Simulation summary

Formula & System & Functional & Remark & Result \\
\hline
InGaZnO4 (R3m) with Tl on 11.1% of the Zn sites (1.4×10²¹ cm⁻³) & crystal with Ga and Zn in separate layers, periodic array of neutral dopants, at the undoped r2SCAN lattice, no spin-orbit coupling & HSE06 on r²SCAN geometries & this method missed its lab check & calculated electron-induced band gap change in the pristine host (jellium model, equal carrier density) -0.130 eV; absorption-edge upshift ΔE (undoped host + jellium, same electron concentration n) 1.257 eV; m*$_{e}$,opt of the undoped host at matched carrier density with jellium compensation 0.443 mₑ; unscreened plasma energy ħω_p of the undoped host at the same electron density in jellium 2.06 eV \\
CdTe (F-43m) with As on 1.56% of the Te sites (2.3×10²⁰ cm⁻³) & periodic array of neutral dopants, at the undoped r2SCAN+rVV10 lattice, no spin-orbit coupling & r2SCAN & the same calculation in HSE06 missed its lab check & calculated band gap change of the undoped host at the same hole concentration in a jellium background 0.007 eV; optical bandgap increase of the undoped host with as many holes in a homogeneous neutralizing background 0.168 eV; optical mass of the pristine host at the same hole density with compensating jellium 0.601 mₑ; unscreened plasma frequency ħω_p (undoped host, same hole density, compensating jellium) 0.720 eV \\
Si-doped Zn$_{2}$SnO$_{4}$ (P$_{4122}$), 6.25% Si_Zn, 1.5×10²¹ cm⁻³ & neutral dopant in a periodic supercell, site coordinated by 4 O, undoped r2SCAN lattice parameters, site symmetry 2, without SOC & LAK on r²SCAN geometries & the same calculation in HSE06 missed its lab check; another form is close in energy, and other methods may prefer it & calculated electron-induced band gap change in the pristine host (jellium model, equal carrier density) -0.019 eV; absorption-edge upshift ΔE (undoped host + jellium, same electron concentration n) 1.898 eV; m*$_{e}$,opt of the undoped host at matched carrier density with jellium compensation 0.570 mₑ; unscreened plasma energy ħω_p of the undoped host at the same electron density in jellium 2.73 eV \\
InAlP$_{2}$ (P-4m2) containing 1.4×10²¹ Cd atoms/cm³ in place of 12.5% of the Al atoms & ordered alloy, neutral dopants in a periodic supercell, undoped r2SCAN lattice parameters, without SOC & HSE06 on r²SCAN geometries & this method missed its lab check & calculated band gap change of the undoped host at the same hole concentration in a jellium background 0.011 eV; optical mass of the pristine host at the same hole density with compensating jellium 0.664 mₑ; unscreened plasma frequency ħω_p (undoped host, same hole density, compensating jellium) 1.68 eV \\
cubic ZnS (F-43m) with I on 1.56% of the S sites (4.0×10²⁰ cm⁻³) & periodic array of neutral dopants, at the undoped r2SCAN lattice, no spin-orbit coupling & r2SCAN & the same calculation in HSE06 missed its lab check & calculated electron-induced band gap change in the pristine host (jellium model, equal carrier density) -0.009 eV; absorption-edge upshift ΔE (undoped host + jellium, same electron concentration n) 0.786 eV; m*$_{e}$,opt of the undoped host at matched carrier density with jellium compensation 0.359 mₑ; unscreened plasma energy ħω_p of the undoped host at the same electron density in jellium 1.24 eV \\
P-4m2 GaAlAs$_{2}$ with 3.4×10²⁰ Mg atoms/cm³ occupying 3.12% of the Al positions & ordered alloy, neutral dopants in a periodic supercell, undoped r2SCAN lattice parameters, without SOC & TASK on r²SCAN geometries & the same calculation in HSE06 missed its lab check & calculated band gap change of the undoped host at the same hole concentration in a jellium background 0.007 eV; optical mass of the pristine host at the same hole density with compensating jellium 0.465 mₑ; unscreened plasma frequency ħω_p (undoped host, same hole density, compensating jellium) 1.01 eV \\
phosphorus-doped ZnSe (F-43m) with a dopant concentration of 3.4×10²⁰ atoms/cm³ (1.56% of the selenium replaced) & periodic dopants in charge state q = 0, undoped lattice parameters from r2SCAN, w/o SOC & TASK on r²SCAN geometries & the same calculation in HSE06 missed its lab check & calculated band gap change of the undoped host at the same hole concentration in a jellium background 0.012 eV; optical bandgap increase of the undoped host with as many holes in a homogeneous neutralizing background 0.184 eV; optical mass of the pristine host at the same hole density with compensating jellium 0.682 mₑ; unscreened plasma frequency ħω_p (undoped host, same hole density, compensating jellium) 0.833 eV \\
P-4m2 GaAlAs$_{2}$ with 3.4×10²⁰ Cd atoms/cm³ occupying 3.12% of the Ga positions & ordered alloy, neutral dopants in a periodic supercell, undoped r2SCAN lattice parameters, without SOC & TASK on r²SCAN geometries & the same calculation in HSE06 missed its lab check & calculated band gap change of the undoped host at the same hole concentration in a jellium background 0.007 eV; optical mass of the pristine host at the same hole density with compensating jellium 0.465 mₑ; unscreened plasma frequency ħω_p (undoped host, same hole density, compensating jellium) 1.01 eV \\
P-4m2 GaAlAs$_{2}$ with 6.8×10²⁰ Zn atoms/cm³ occupying 6.25% of the Ga positions & ordered alloy, neutral dopants in a periodic supercell, undoped r2SCAN lattice parameters, without SOC & LAK on r²SCAN geometries & the same calculation in HSE06 missed its lab check & calculated band gap change of the undoped host at the same hole concentration in a jellium background 0.009 eV; optical bandgap increase of the undoped host with as many holes in a homogeneous neutralizing background 0.226 eV; optical mass of the pristine host at the same hole density with compensating jellium 0.500 mₑ; unscreened plasma frequency ħω_p (undoped host, same hole density, compensating jellium) 1.37 eV \\
P-4m2 GaAlAs$_{2}$ with 3.4×10²⁰ Zn atoms/cm³ occupying 3.12% of the Ga positions & ordered alloy, neutral dopants in a periodic supercell, undoped r2SCAN lattice parameters, without SOC & TASK on r²SCAN geometries & the same calculation in HSE06 missed its lab check & calculated band gap change of the undoped host at the same hole concentration in a jellium background 0.007 eV; optical mass of the pristine host at the same hole density with compensating jellium 0.465 mₑ; unscreened plasma frequency ħω_p (undoped host, same hole density, compensating jellium) 1.01 eV \\
Mg-substituted AlAs (F-43m, Al-site dopant fraction 6.25%, dopant concentration 1.4×10²¹ cm⁻³) & periodic dopants in charge state q = 0, undoped lattice parameters from r2SCAN, w/o SOC & r2SCAN & the same calculation in HSE06 missed its lab check & calculated band gap change of the undoped host at the same hole concentration in a jellium background 0.049 eV; optical mass of the pristine host at the same hole density with compensating jellium 0.583 mₑ; unscreened plasma frequency ħω_p (undoped host, same hole density, compensating jellium) 1.80 eV \\
ZnTe (F-43m) with Br on 1.56% of the Te sites (2.8×10²⁰ cm⁻³) & periodic array of neutral dopants, at the undoped r2SCAN+rVV10 lattice, no spin-orbit coupling & TASK on r²SCAN geometries & the same calculation in HSE06 missed its lab check & calculated electron-induced band gap change in the pristine host (jellium model, equal carrier density) -0.006 eV \\
Ga-doped Zn$_{2}$SnO$_{4}$ (P$_{4122}$), 12.5% Ga_Zn, 3.1×10²¹ cm⁻³ & neutral dopant in a periodic supercell, site coordinated by 6 O, undoped r2SCAN lattice parameters, site symmetry 2, without SOC & LAK on r²SCAN geometries & the same calculation in HSE06 missed its lab check; another form is close in energy, and other methods may prefer it & calculated electron-induced band gap change in the pristine host (jellium model, equal carrier density) -0.020 eV; absorption-edge upshift ΔE (undoped host + jellium, same electron concentration n) 1.897 eV; m*$_{e}$,opt of the undoped host at matched carrier density with jellium compensation 0.571 mₑ; unscreened plasma energy ħω_p of the undoped host at the same electron density in jellium 2.73 eV \\
3C-SiC (space group F-43m) doped with 3.0×10²¹ cm⁻³ Be occupying 6.25% of the Si sites & non-SOC calculation, ordered array of charge-neutral dopants, undoped r2SCAN cell parameters, dopant point group -43m & LAK on r²SCAN geometries & the same calculation in HSE06 missed its lab check; another form is close in energy, and other methods may prefer it & calculated band gap change of the undoped host at the same hole concentration in a jellium background 0.163 eV; optical mass of the pristine host at the same hole density with compensating jellium 0.781 mₑ; unscreened plasma frequency ħω_p (undoped host, same hole density, compensating jellium) 3.27 eV \\
manganese-doped GaAs (F-43m) with a dopant concentration of 6.9×10²⁰ atoms/cm³ (3.12% of the gallium replaced) & non-SOC calculation, ordered array of charge-neutral dopants, undoped r2SCAN cell parameters, dopant point group -43m & r2SCAN & the same calculation in HSE06 missed its lab check & calculated band gap change of the undoped host at the same hole concentration in a jellium background 0.006 eV; optical bandgap increase of the undoped host with as many holes in a homogeneous neutralizing background 0.422 eV; optical mass of the pristine host at the same hole density with compensating jellium 0.411 mₑ; unscreened plasma frequency ħω_p (undoped host, same hole density, compensating jellium) 1.52 eV \\